Simulation summary

compound  symmetry  method  result
TiV₂Se₄  Fdd2, No. 43  r2SCAN  NN Ti–Se separation 2.46 Å; NN V–Se separation 2.54 Å
Na₂NpTiO₆  P4mm, No. 99  r2SCAN  NN Ti–O separation 1.72 Å; NN Np–O separation 2.01 Å; NN Na–O separation 2.61 Å
Ba2LaGeSe5  Cmc21  r2SCAN+rVV10  NN Ge–Se separation 2.38 Å; NN La–Se separation 2.87 Å; NN Ba–Se separation 3.26 Å
Pd7ZnSb2As2  I4/mmm  r2SCAN  NN Pd–As separation 2.44 Å; NN Pd–Sb separation 2.69 Å; NN Pd–Zn separation 2.74 Å
CeGdO₂Te  I4mm, No. 107  r2SCAN  NN Gd–O separation 2.29 Å; NN Ce–O separation 2.35 Å; NN Gd–Te separation 3.49 Å
YBiO2S  P3m1  r2SCAN  NN Y–O separation 2.28 Å; NN Bi–O separation 2.33 Å; NN Y–S separation 2.87 Å
C₈H₁₂FN₇O₃  P1̄, No. 2  r2SCAN+rVV10  NN H–O separation 0.98 Å; NN H–N separation 1.01 Å; NN C–H separation 1.08 Å; NN C–O separation 1.25 Å; NN C–N separation 1.32 Å; NN C–F separation 1.35 Å
Ba₂Cu₃ScO₆  P4/mmm, No. 123  r2SCAN  NN Cu–O separation 1.80 Å; NN Sc–O separation 2.31 Å; NN Ba–O separation 2.73 Å